Calculated properties

CH3C(C)O* + O* -> CH2C(C)O* + OH* on Mo (321)
functional: harmonic transition-state theory on optB88-vdW//rev-vdW-DF2
remark: the same calculation in rev-vdW-DF2 missed its lab check on barriers
log10 of the forward reaction rate per site in s⁻¹ at unit coverages and 200 °C: -0.1
log10 of the forward reaction rate per site in s⁻¹ at unit coverages and 300 °C: 2.1
log10 of the forward reaction rate per site in s⁻¹ at unit coverages and 400 °C: 3.6
log10 of the site-normalized backward rate constant in s⁻¹ at unit coverages, 300 °C: 7.7

a-Ga2O3, O atom (bonded to 3 Ga; 2.95 Å from the defect) at an O vacancy holding two H (charge 0; as two H on metals; the missing O was bonded to 3 Ga; nearest metals Ga at 1.7 Å, Ga at 1.9 Å, Ga at 2.1 Å, Ga at 2.9 Å and Ga at 3.2 Å)
functional: LAK on r2SCAN geometries
remark: such values missed their lab check; a learned potential made the glass
¹⁷O NMR quadrupolar coupling parameter C_Q: 4.75 MHz

a-InGaZnO4 obtained at a quenching rate of 270 K ps⁻¹, Zn atom (bonded to 4 O; 3.01 Å from the defect) at interstitial H (charge -1; as H on metal; nearest metals Zn at 1.7 Å, In at 1.8 Å, Ga at 3.0 Å, Zn at 3.0 Å and Ga at 3.5 Å)
functional: r²SCAN
remark: such values missed their lab check; a learned potential made the glass; usually not the lowest form at this charge
⁶⁷Zn quadrupolar coupling constant C_Q: -28.3 MHz
η_Q: 0.83

amorphous In-Ga oxide (In:Ga = 1:5), O atom (bonded to 3 Ga; 2.92 Å from the defect) at interstitial H (charge -1; as H on metal; nearest metals Ga at 1.7 Å, In at 2.0 Å, Ga at 3.1 Å, Ga at 3.2 Å and Ga at 3.2 Å)
functional: HSE06 on r2SCAN geometries
remark: such values missed their lab check; a learned potential made the glass; usually not the lowest form at this charge; includes a lasting rearrangement of the glass
¹⁷O NMR quadrupolar coupling parameter C_Q: 4.91 MHz

interstitial Ba impurity in carbon-doped silicon oxide (SiCOH) with 2 CH3 per 3 Si, Fermi level at mid-gap
functional: HSE06 on r2SCAN geometries
remark: not checked against measurements; the glass is a bond-switching model
q of the most stable charge state: 2 e

gas-phase dissociation ZrCpF → ZrCp + F
functional: CCSD(T)//ωB97X-D3(BJ)
remark: not checked against measurements; a ground state's spin is unsure
BDE at 0 K: 7.00 eV

wurtzite GaN, N interstitial (N_i), in its lowest form at each charge
functional: r²SCAN
remark: not checked against measurements
lowest principal value of the force dipole tensor at defect charge q = +1, Fermi level at the top of the valence band (positive when it dilates the crystal): 12.2 eV
middle eigenvalue of the elastic dipole tensor, charge state +1, E_F at the valence band maximum (positive for lattice expansion): 13.9 eV
largest elastic dipole eigenvalue at charge +1, Fermi energy at the valence-band maximum (positive if the lattice expands): 22.0 eV

dimerized Si(100) (2×1) with a monolayer of Cl, one on each dimer atom, C atom (in C6H10; bonded to 2 H and 2 C; one of 2 alike) of reacted 3-hexyne (turned into C6H10Cl (with Cl from the slab, on Si)), coverage 0.85 per nm²
functional: PBEsol ΔSCF on r2SCAN+rVV10 geometries
remark: not checked against measurements; other products may be lower
core-level C 1s binding-energy shift (relative to C bonded to 2 H and 2 C in gaseous hexyne): -1.26 eV